Computed values

Task: estimate the r²SCAN+rVV10 result for BaCuF$_{4}$ (space group Cmc2$_{1}$, orthorhombic).
Answer: bulk modulus 65 GPa

Task: estimate the PBEsol, at 300 K with vibrations result for TlCu3Te3 (space group Immm).
Answer: atomic volume at 300 K with phonon contributions (PBEsol) 25.05 A^3/atom